Compound	Symmetry	System	Theory	Remark	Density of states within about 0.2 eV of the Fermi energy [states/eV per atom]
tetragonal La2NiLiSb4	P-4m2	-1% (100) biaxial strain	revPBE	-	0.408
monoclinic PdAu4	C2/m	-1.5% (010) biaxial strain	DFT (PBEsol)	doubtful: the k-mesh, or the interpolation on it, may be too coarse	0.295